Calculations on Ga3AlAs4 [R3m] (+3% uniaxial strain along [1-100]) with DFT-PBEsol yield an effective mass of electrons of 0.03 m₀.

Calculations on YLaAl2O6 [R3] (on the lattice of YLuAl2O6) with DFT-r2SCAN yield an effective mass of electrons of 1.02 m₀.

Calculations on cubic CsGeBr3 [Pm-3m] with DFT-PBEsol yield an effective mass of electrons of 0.07 m₀.

With DFT-PBEsol, we obtain for Al4GeO8 [C2/m] an effective mass of electrons of 0.41 m₀.

Calculations on Sn3SiO8 [R-3] with DFT-PBE yield an effective mass of electrons of 0.15 m₀.

Calculations on CaCl2 [P42/mnm] with WC yield an effective mass of electrons of 0.92 m₀.

Calculations on SnSi5C6 [P3m1] (at 3 GPa) with DFT-PBEsol yield an effective mass of electrons of 0.41 m₀.

Calculations on SbPbPO6 [P312] (on the lattice of SbPbAsO6) with optB86b-vdW yield an effective mass of electrons of 0.37 m₀.

Calculations on Zn4S3Te [Cm] with AM05 yield an effective mass of electrons of 0.16 m₀.

With revPBE, we obtain for KGaF4 [I-4m2] an effective mass of electrons of 0.75 m₀.

Calculations on Ga2AlPAs2 [Imm2] (-0.5% biaxial strain in the (001) plane) with mBJ yield an effective mass of electrons of 0.13 m₀.

Calculations on Al4PAs3 [I-42m] with DFT-PBE yield an effective mass of electrons of 0.31 m₀.